Computed values

When the reaction [C2H5O]* + Hf(NMe2)4 → NMe2* + [C2H5O]Hf(NMe2)3 (Hf(NMe2)4 = tetrakis(dimethylamido)hafnium) at a full inhibitor layer of ethanol (bound by EtOH → C2H5O* + ½ H2; 4.7 per nm²) on clean (111) surface of copper (in-plane cell area 1.48 nm², pressure of the gas 10 Pa) is calculated with transition-state theory on rev-vdW-DF2//r2SCAN+rVV10 (remark: not checked against measurements; from a constrained structure, not a true saddle; the separated products may be too high; with estimated vibrations), the log10 of the net rate per site in s⁻¹, ignoring competing reactions (150 °C) is -8.3, the log10 of the net rate per site in s⁻¹, ignoring competing reactions (250 °C) is -7.7 and the log10 of the net rate per site in s⁻¹, ignoring competing reactions (350 °C) is -7.3.
We ran transition-state theory on r2SCAN+rVV10 on the reaction Ru(tmm)(CO)3 → Ru(tmm)(CO)2* + CO (Ru(tmm)(CO)3 = tricarbonyl(trimethylenemethane)ruthenium) at a full inhibitor layer of aniline (bound by aniline + OH* → C6H6N* + H2O; 4.2 per nm²), less one molecule per cell, on a-HfO2 with a surface OH coverage of 6.7 per nm² (in-plane cell area 1.19 nm², pressure of the gas 10 Pa) (remark: not checked against measurements; from a constrained structure, not a true saddle; one patch of a glass that a learned potential made; with estimated vibrations) and found that its log10 of the net rate per site in s⁻¹, ignoring competing reactions (150 °C) is -23.1, its log10 of the net rate per site in s⁻¹, ignoring competing reactions (250 °C) is -18.8 and its log10 of the net rate per site in s⁻¹, ignoring competing reactions (350 °C) is -15.8.
We ran transition-state theory on rev-vdW-DF2//r2SCAN+rVV10 on the reaction [C5H9O2]* + HfCp(NMe2)3 → NMe2* + [C5H9O2]Hf(C5H5)(NMe2)2* (HfCp(NMe2)3 = (cyclopentadienyl)tris(dimethylamido)hafnium) at a full inhibitor layer of pivalic acid (bound by tBuCOOH → C5H9O2* + ½ H2; 3.8 per nm²) on clean (0001) surface of ruthenium (in-plane cell area 1.57 nm², pressure of the gas 10 Pa) (remark: not checked against measurements; from a constrained structure, not a true saddle; its electronic state is in doubt; the final products' energy is unknown; with estimated vibrations) and found that its log10 of the net rate per site in s⁻¹, ignoring competing reactions (150 °C) is -54.6, its log10 of the net rate per site in s⁻¹, ignoring competing reactions (250 °C) is -45.5 and its log10 of the net rate per site in s⁻¹, ignoring competing reactions (350 °C) is -39.3.
We ran transition-state theory on ωB97M-V//r2SCAN+rVV10 on the reaction Ru(tmm)(CO)3 → Ru(tmm)(CO)2* + CO (Ru(tmm)(CO)3 = tricarbonyl(trimethylenemethane)ruthenium) at a full inhibitor layer of trimethoxy(phenyl)silane (bound by SiPh(OMe)3 + H* → SiC8H11O2* + CH4O; 2.1 per nm²) on a-SiO2 with a surface OH coverage of 4.1 per nm² (in-plane cell area 1.45 nm², pressure of the gas 10 Pa) (remark: not checked against measurements; one patch of a glass that a learned potential made; the slab has a lower form; with estimated vibrations) and found that its log10 of the net rate per site in s⁻¹, ignoring competing reactions (150 °C) is -19.3, its log10 of the net rate per site in s⁻¹, ignoring competing reactions (250 °C) is -15.9 and its log10 of the net rate per site in s⁻¹, ignoring competing reactions (350 °C) is -13.6.
We ran transition-state theory on r2SCAN+rVV10 on the reaction Mo(NMe2)4 → C8H23MoN4* + H* (by C-H scission; Mo(NMe2)4 = tetrakis(dimethylamido)molybdenum) at a full inhibitor layer of acetylacetone (enol) (bound by Hacac → C5H7O2* + ½ H2; 3.3 per nm²) on clean (110) surface of molybdenum (in-plane cell area 1.54 nm², pressure of the gas 10 Pa) (remark: not checked against measurements; a product has no bond to the surface, and might desorb; an unconfirmed saddle; assumes that the H is carried off; with estimated vibrations) and found that its log10 of the net rate per site in s⁻¹, ignoring competing reactions (150 °C) is -23.2, its log10 of the net rate per site in s⁻¹, ignoring competing reactions (250 °C) is -19.8 and its log10 of the net rate per site in s⁻¹, ignoring competing reactions (350 °C) is -17.5.
We ran transition-state theory on rev-vdW-DF2//r2SCAN+rVV10 on the reaction O-H* + Mo(PhEt)2 → O-Mo(PhEt)(PhEt·H)* (Mo(PhEt)2 = bis(ethylbenzene)molybdenum) at a full inhibitor layer of acetylacetone (enol) (bound by Hacac + OH* → C5H7O2* + H2O; 3.6 per nm²), less one molecule per cell, on a-Al2O3 with a surface OH coverage of 7.2 per nm² (in-plane cell area 1.11 nm², pressure of the gas 10 Pa) (remark: not checked against measurements; a lower path may exist; an unconfirmed saddle; crowded by its periodic images; one patch of a glass that a learned potential made; the product can fall back, so it assumes a further step that takes 1 s; the slab has a lower form; with estimated vibrations) and found that its log10 of the net rate per site in s⁻¹, ignoring competing reactions (150 °C) is -36.7, its log10 of the net rate per site in s⁻¹, ignoring competing reactions (250 °C) is -32.8 and its log10 of the net rate per site in s⁻¹, ignoring competing reactions (350 °C) is -30.1.
We ran transition-state theory on r2SCAN+rVV10 on the reaction [C4H9S]* + MoCl5 → Cl* + [C4H9S]MoCl4 at a full inhibitor layer of butanethiol (bound by BuSH → C4H9S* + ½ H2; 5.6 per nm²), less one molecule per cell, on pristine TiN(100) (in-plane cell area 1.78 nm², pressure of the gas 10 Pa) (remark: not checked against measurements; from a constrained structure, not a true saddle; other bonds change too; the adsorbed precursor is ionized, so this holds only at about one per cell; the reference layer relaxed to a lower form; the top may be a constrained point on the way into the layer; with estimated vibrations) and found that its log10 of the net rate per site in s⁻¹, ignoring competing reactions (250 °C) is 3.3, its log10 of the net rate per site in s⁻¹, ignoring competing reactions (400 °C) is 2.4 and its log10 of the net rate per site in s⁻¹, ignoring competing reactions (550 °C) is 1.8.
When the reaction O-H* + HfCl4 → O-HfCl3* + HCl at a full inhibitor layer of bis(dimethylamino)dimethylsilane (bound by SiMe2(NMe2)2 + H* → SiC4H12N* + C2H7N; 3.1 per nm²) on a-Ta2O5 with a surface OH coverage of 4.7 per nm² (in-plane cell area 1.27 nm², pressure of the gas 10 Pa) is calculated with transition-state theory on ωB97M-V//r2SCAN+rVV10 (remark: not checked against measurements; an unconfirmed saddle; one patch of a glass that a learned potential made; the separated products may be too high; the slab has a lower form; with estimated vibrations), the log10 of the net rate per site in s⁻¹, ignoring competing reactions (150 °C) is -8.2, the log10 of the net rate per site in s⁻¹, ignoring competing reactions (250 °C) is -7.0 and the log10 of the net rate per site in s⁻¹, ignoring competing reactions (350 °C) is -6.1.
When the reaction Hf(NEtMe)4 → HfC12H32N4* (in which the surface's N-Si bond parts; Hf(NEtMe)4 = tetrakis(ethylmethylamido)hafnium) on amorphous Si3N4 with 4.3 NH2 and 4.3 NH per nm² (2.33 nm² cell, gas at 10 Pa) is calculated with transition-state theory on rev-vdW-DF2//r2SCAN+rVV10 (remark: this method missed its lab check on sticking probabilities; its edge-sharing tetrahedra may be unusually reactive; one patch of a glass that a learned potential made; other bonds change too; the slab has a lower form; with estimated vibrations), the log10 of the net rate per site in s⁻¹, ignoring competing reactions (150 °C) is -10.2, the log10 of the net rate per site in s⁻¹, ignoring competing reactions (250 °C) is -9.2, the log10 of the net rate per site in s⁻¹, ignoring competing reactions (350 °C) is -8.5 and the log10 of the net rate per site in s⁻¹, ignoring competing reactions (450 °C) is -8.0.
When the reaction WCl5 → WCl5* (between the inhibitors) at a full inhibitor layer of butanethiol (bound by BuSH → C4H9* + S* + ½ H2; 2.7 per nm²) on clean (110) surface of tungsten (in-plane cell area 1.48 nm², pressure of the gas 10 Pa) is calculated with transition-state theory on rev-vdW-DF2//r2SCAN+rVV10 (remark: not checked against measurements; from a constrained structure, not a true saddle; the adsorbed precursor is ionized, so this holds only at about one per cell; the inhibitors move aside, over an unknown barrier; the product can fall back, so it assumes a further step that takes 1 s; the top may be a constrained point on the way into the layer; with estimated vibrations), the log10 of the net rate per site in s⁻¹, ignoring competing reactions (250 °C) is 4.1, the log10 of the net rate per site in s⁻¹, ignoring competing reactions (400 °C) is 2.0 and the log10 of the net rate per site in s⁻¹, ignoring competing reactions (550 °C) is -0.8.
When the reaction MoO2Cl2 → MoOCl2* + O* at a full inhibitor layer of aniline (bound by aniline → C6H6N* + ½ H2; 2.0 per nm²), less one molecule per cell, on clean (0001) surface of cobalt (in-plane cell area 1.47 nm², pressure of the gas 10 Pa) is calculated with transition-state theory on rev-vdW-DF2//r2SCAN+rVV10 (remark: not checked against measurements; no saddle was found; the inhibitors move aside, over an unknown barrier; the product can fall back, so it assumes a further step that takes 1 s; the products lie above the transition state; with estimated vibrations), the log10 of the net rate per site in s⁻¹, ignoring competing reactions (250 °C) is -6.8, the log10 of the net rate per site in s⁻¹, ignoring competing reactions (400 °C) is -5.3 and the log10 of the net rate per site in s⁻¹, ignoring competing reactions (550 °C) is -4.3.